transfer of Ga2(NiPr2)2H4 from the crystal to the gas phase, molecular solid in C2/c, primitive cell of 2 formula units, assumed to pack like the corresponding aluminum compound; rev-vdW-DF2 (remark: this method missed its lab check on differences between like compounds); zero-point contribution to ΔH_sub: -1.9 kJ mol⁻¹
sublimation Al2(C4H7O3)2(Me)4(s) → Al2(C4H7O3)2(Me)4(g) (C4H7O3 has SMILES COC(=O)C(C)[O-]), molecular solid in P21/c, primitive cell of 2 formula units, assumed to pack like the corresponding gallium compound; rev-vdW-DF2 (remark: this method missed its lab check on differences between like compounds); zero-point contribution to ΔH_sub: -8.2 kJ mol⁻¹
sublimation of 1/4 Rh4F20(s) to RhF5(g), molecular solid crystallizing in P21/c, primitive cell containing 2 formula units; rev-vdW-DF2 (remark: this method missed its lab check on differences between like compounds; a free molecule has an imaginary mode; a free molecule's electronic state is unsure); zero-point contribution to ΔH_sub: -6.9 kJ mol⁻¹
solid Hf(C11H19O2)4 (C11H19O2 has SMILES CC(C)C(=O)C=C([O-])CC(C)(C)C), molecular solid crystallizing in C2/c, primitive cell containing 2 formula units; rev-vdW-DF2 (remark: this method missed its lab check on differences between like compounds); zero-point contribution to ΔH_sub: -3.2 kJ mol⁻¹
solid [Cr(acac)3] complex, molecular solid crystallizing in P21/c, primitive cell containing 4 formula units; rev-vdW-DF2 (remark: this method missed its lab check on differences between like compounds); zero-point contribution to ΔH_sub: -6.1 kJ mol⁻¹
the sublimation Al2(C7H13N2)2(Me)4(s) → Al2(C7H13N2)2(Me)4(g) (C7H13N2 has SMILES CC(C)[N-]C1=NCCC1), molecular crystal, space group P21/c, 2 formula units per primitive cell; rev-vdW-DF2 (remark: this method missed its lab check on differences between like compounds); zero-point contribution to ΔH_sub: -4.8 kJ mol⁻¹
transfer of Sn2F4 from the crystal to the gas phase, molecules joined by long bonds, space group C2/c, 4 formula units per primitive cell; rev-vdW-DF2 (remark: this method missed its lab check on differences between like compounds); zero-point contribution to ΔH_sub: 0.3 kJ mol⁻¹
solid GeF4, molecular crystal, space group I-43m, 1 formula unit per primitive cell; rev-vdW-DF2 (remark: this method missed its lab check on differences between like compounds); zero-point contribution to ΔH_sub: -2.0 kJ mol⁻¹
the sublimation Zr2(C6H18N4Si)2(NMe2)4(s) → Zr2(C6H18N4Si)2(NMe2)4(g) (C6H18N4Si has SMILES CN(C)[Si]([N-2])(N(C)C)N(C)C), molecular crystal, space group C2/c, 2 formula units per primitive cell; rev-vdW-DF2 (remark: this method missed its lab check on differences between like compounds); zero-point contribution to ΔH_sub: -2.9 kJ mol⁻¹
transfer of Ga2I6 from the crystal to the gas phase, molecular solid crystallizing in P21/c, primitive cell containing 2 formula units; rev-vdW-DF2 (remark: this method missed its lab check on differences between like compounds); zero-point contribution to ΔH_sub: -1.4 kJ mol⁻¹
solid Pb(Me)4, molecular crystal, space group Pa-3, 8 formula units per primitive cell; rev-vdW-DF2 (remark: this method missed its lab check on differences between like compounds; the crystal has an imaginary mode); zero-point contribution to ΔH_sub: -4.7 kJ mol⁻¹
transfer of VOF3 from the crystal to the gas phase, layered, space group P21/c, Z = 4 per primitive cell; rev-vdW-DF2 (remark: this method missed its lab check on differences between like compounds; the volume may be wrong, to judge by measurements); zero-point contribution to ΔH_sub: -3.7 kJ mol⁻¹
Ga(NH3)Cl3(cr), molecular crystal, space group Pbca, 8 formula units per primitive cell, hypothetical packing copied from the Al analogue; rev-vdW-DF2 (remark: this method missed its lab check on differences between like compounds; a free molecule has an imaginary mode); zero-point contribution to ΔH_sub: -3.2 kJ mol⁻¹
the sublimation Hf2(C6H18N4Si)2(NMe2)4(s) → Hf2(C6H18N4Si)2(NMe2)4(g) (C6H18N4Si has SMILES CN(C)[Si]([N-2])(N(C)C)N(C)C), molecular crystal, space group P21/c, 2 formula units per primitive cell; rev-vdW-DF2 (remark: this method missed its lab check on differences between like compounds); zero-point contribution to ΔH_sub: -5.2 kJ mol⁻¹
solid C8H18Ge2 (SMILES [CH3][Ge]([CH3])([CH3])[C]#[C][Ge]([CH3])([CH3])[CH3]), molecular solid in P21/c, primitive cell of 2 formula units, assumed to pack like the corresponding silicon compound; rev-vdW-DF2 (remark: this method missed its lab check on differences between like compounds); zero-point contribution to ΔH_sub: -5.1 kJ mol⁻¹
Cr(C6H6)(CO)3(cr), molecular solid crystallizing in P21/m, primitive cell containing 2 formula units; rev-vdW-DF2 (remark: this method missed its lab check on differences between like compounds); zero-point contribution to ΔH_sub: -4.1 kJ mol⁻¹